Calculated properties

Calculations on Mn2BaC2 (I4/mmm) with optPBE-vdW yield a net spin moment of 0.38 μ_B/atom.
With PBEsol+DMFT, we obtain for a neutral Sc vacancy (12-fold site) in Sc2Co12P7 (P-6) (42-atom cell) a largest persistent d-electron local moment in the paramagnet of 0.320 Bohr magnetons and a largest instantaneous d-electron local moment of 1.430 Bohr magnetons.
Calculations on ZrSn3Te4S4 (P2/m) with r2SCAN+D3(BJ) (remark: doubtful: it includes the strain energy of another functional's geometry) yield an alloy formation enthalpy from the P2/m parent compounds ZrSn3S8 and ZrSn3Te8 of 10.88 meV atom⁻¹.
With r2SCAN, we obtain for SnRhZr6 (Pm-3) an a of 5.524 Å.
Calculations on the Bi_Te defect (site 2 of 2) in RbTe (P-62m) (sublattice concentration 1/18) with r2SCAN+rVV10 yield a substitutional energy of 1.58 eV.
With r2SCAN+rVV10, we obtain for the (110) surface of ScNi2Ga (Fm-3m) (6.3 Å film) a DOS within ~0.2 eV of EF of 0.646 states/eV per atom.
Calculations on a neutral Rb vacancy (next to 6 O and 3 Pt) in Rb2PdPtO4 (Pm) (32-atom cell, from the pure elements) with r2SCAN-L (remark: doubtful: it includes the strain energy of another functional's geometry) yield a formation enthalpy of 3.41 eV.
With HSEsol, we obtain for a (001) slab of AgYSe2 (P-42_1m) (4.3 Å slab) a calculated electronic band gap of 3.16 eV.
Calculations on ULi2Br6 (C2/m) with TASK yield a maximum local spin moment of 2.157 Bohr magnetons.
With HSE12s, we obtain for PbCoIrMn (Imm2) a calculated electronic band gap of 0.00 eV.
With r2SCAN, we obtain for a (10-10) slab of Al3CuPd2La3 (P-62m) (12.5 Å slab) a γ_surf of 1.14 J m-2.
With HSE12s, we obtain for a (0001) slab of Sn4Cu2Ni (R-3m) (8.8 Å slab) a DOS within ~0.2 eV of EF of 0.458 states/eV per atom.
Calculations on the neutral V_Ra defect in IrRaNaH6 (F-43m) (36-atom simulation cell, with respect to the elemental phases) with PBEsol yield a formation enthalpy of 7.96 eV.
With PET-MAD-S 1.6 (machine-learned potential), we obtain for a (110) slab of Ti2ZrC3 (I4/mmm) (6.7 Å slab) a γ_surf of 1.81 J m-2.
Calculations on the (001) surface of RhPt2Bi4 (C2/m) (18.2 Å film) with HSE06 (remark: doubtful: it includes the strain energy of another functional's geometry) yield a γ_surf of 1.03 J m-2.
Calculations on PtNi5Al6 (Cmmm) with HSE06 yield a DOS within ~0.4 eV of EF of 0.305 states/eV per atom.
Calculations on the C_P defect (site 2 of 2) in La6As2P3S (P-1) (sublattice concentration 1/9) with PBEsol yield a DOS within ~0.4 eV of EF of 0.210 states/eV per atom.
With HSE06, we obtain for a neutral Ti vacancy in TiTa3 (P4/mmm) (32-atom cell, Ti-rich) (remark: doubtful: it includes the strain energy of another functional's geometry) a formation enthalpy of 1.86 eV.
Calculations on a (100) slab of Ir2LaMg4 (P4_2/mnm) (12.6 Å slab) with r2SCAN yield a vacuum work function of 3.81 eV.
Calculations on the neutral Cu_i defect in Al4In3AsSb6 (R3m) (42-atom simulation cell, with respect to the elemental phases) with r2SCAN+D3(BJ) (remark: doubtful: it includes the strain energy of another functional's geometry) yield a formation enthalpy of 1.71 eV.
With HSE06, we obtain for the (10-10) surface of Sc3Rh4Cu (R-3m) (5.1 Å film) a vacuum work function of 3.70 eV.
With HSE06, we obtain for a (11-20) film of KNaGe2As2 (about 8 Å thick, with Ag for the outermost Na) (remark: doubtful: the cells may differ in a second way, such as a distortion that only some of them made, so their differences needn't come from the stated change) a calculated Eg^dir of 1.260 eV.
Calculations on a (11-20) slab of NiSrH6 (R-3m) (11.6 Å slab) with HSEsol+SOC yield a calculated electronic band gap of 2.76 eV.
Calculations on the neutral Ta_W defect (site 2 of 2) in W3TaSe8 (Imm2) (24-atom simulation cell, with respect to the elemental phases) with SOGGA (remark: doubtful: it includes the strain energy of another functional's geometry) yield a formation enthalpy of -0.71 eV.